## WPbO4 (Pnna)
LDA results
remark: doubtful
hole mass (harmonic mean over directions): 2.865 m_e

## Na2TaNbO6 (Fm-3m)
LAK results
remark: doubtful
hole mass (harmonic mean over directions): 1.609 m_e

## MgSc₂O₄ (Fd3̄m, no. 227)
rVV10 results
hole mass (harmonic mean over directions): 1.134 m_e

## Ga₅PAs₄ (Cm, no. 8)
PBEsol results
hole mass (harmonic mean over directions): 0.116 m_e

## SiO₂ (P6₂22, no. 180), +2% (0001) biaxial strain, out-of-plane dimension fixed
PBE+D3(BJ) results
remark: doubtful
hole mass (harmonic mean over directions): 3.008 m_e

## Na2FeO3 (Cmc21)
revTPSS results
hole mass (harmonic mean over directions): 2.012 m_e
largest spin moment on one atom: 2.744 μB

## HfTi2SiO8 (Pmm2)
PBE results
hole mass (harmonic mean over directions): 1.919 m_e

## wurtzite AlN (P63mc), +3.6% shear strain between [0001] and [11-20]
LDA results
hole mass (harmonic mean over directions): 0.723 m_e
energy relative to the unstrained cell: 4.778 meV/atom
shear stress: 4.139 GPa

## Pb₇S₄Se₃ (R3m, no. 160)
RPBE results
remark: doubtful
hole mass (harmonic mean over directions): 0.177 m_e

## PbCdF4 (P4/mmm), -1.5% uniaxial strain along [110]
PW91 results
hole mass (harmonic mean over directions): 2.369 m_e

## RbAgBr₂ (P3̄m1, no. 164)
PBE results
hole mass (harmonic mean over directions): 1.242 m_e

## Li₂Sr₆SbAsO₁₂ (R3̄, no. 148), (112̄0)-plane biaxial strain: +0.8%
PBEsol results
remark: doubtful
hole mass (harmonic mean over directions): 2.138 m_e

## WMoS3Te (P21/m)
r2SCAN+rVV10 results
hole mass (harmonic mean over directions): 0.983 m_e

## CsNbWO₆ (Imma, no. 74), (100)-plane biaxial strain: +3%
PBEsol results
remark: doubtful
hole mass (harmonic mean over directions): 1.668 m_e

## CsMgF₃ (Pm3̄m, no. 221), ε_[111] = +3%, uniaxial
PBE results
hole mass (harmonic mean over directions): 1.436 m_e
energy relative to the unstrained cell: 4.624 meV/atom
uniaxial stress, positive in tension: 3.157 GPa

## Al5Sb4Bi (I-4m2)
PBEsol results
hole mass (harmonic mean over directions): 0.124 m_e

## SnGe₂O₆ (C2, no. 5), +2% (010) biaxial strain, out-of-plane dimension fixed
TPSS results
remark: doubtful
hole mass (harmonic mean over directions): 5.477 m_e

## W₂MoO₉ (Cmmm, no. 65), (001)-plane biaxial strain: +1.5%
PBEsol results
remark: doubtful: the gap is so narrow that the bands may be inverted
hole mass (harmonic mean over directions): 1.877 m_e

## Li2TaNbO6 (R3), -1% uniaxial strain along [0001]
optB88-vdW results
hole mass (harmonic mean over directions): 2.215 m_e
energy relative to the unstrained cell: 0.680 meV/atom
uniaxial stress, positive in tension: -1.997 GPa

## WMo₃S₈ (Pmm2, no. 25), (010)-plane biaxial strain: +2%
GFN1-xTB (tight binding) results
remark: doubtful: it relaxed to a cell whose proportions differ from the given one's by over 8%
hole mass (harmonic mean over directions): 0.871 m_e
energy relative to the unstrained cell: 8.466 meV/atom
mean in-plane stress, positive in tension: 3.736 GPa

## BaCaMg₄Sb₄ (P2/m, no. 10)
PBE results
hole mass (harmonic mean over directions): 0.235 m_e

## Tl6SiGeF14 (Cmmm), +2.4% biaxial strain in the (100) plane, other dimensions held
PBEsol results
remark: doubtful
hole mass (harmonic mean over directions): 1.213 m_e

## CsLuC₂O₆ (C2/c, no. 15), ε_[100] = +2%, uniaxial
r2SCAN+D4 results
remark: doubtful
hole mass (harmonic mean over directions): 2.963 m_e

## rock-salt BaSe (Fm3̄m, no. 225), 1 GPa
r²SCAN results
hole mass (harmonic mean over directions): 0.497 m_e

## Pb₂HfTiO₆ (P4mm, no. 99)
PBEsol results
hole mass (harmonic mean over directions): 0.524 m_e
shear modulus (Hill average): 49.44 GPa
Young's modulus (Hill average): 130.9 GPa
energy relative to the Amm2 structure: -10.60 meV/atom

## Cs₂FCl (R3̄m, no. 166)
r²SCAN results
remark: doubtful
hole mass (harmonic mean over directions): 2.917 m_e

## B1 CaSe, +1.5% strain along the [110] axis, no transverse cell relaxation
PBEsol results
hole mass (harmonic mean over directions): 0.381 m_e
energy relative to the unstrained cell: 1.565 meV/atom
uniaxial stress, positive in tension: 1.379 GPa

## Si₅Ge₇P₁₆ (P1, no. 1)
revPBE results
hole mass (harmonic mean over directions): 0.742 m_e

## HfZrO₃Te (Pmm2, no. 25)
PBEsol results
remark: doubtful
hole mass (harmonic mean over directions): 2.013 m_e

## B2 RbBr, ε_[110] = +0.75%, uniaxial
PW91 results
remark: doubtful
hole mass (harmonic mean over directions): 1.135 m_e

## BaGaAlTe4 (I222)
PBE results
hole mass (harmonic mean over directions): 0.330 m_e

## Hf2Zr3O10 (R-3m)
PBE results
hole mass (harmonic mean over directions): 0.728 m_e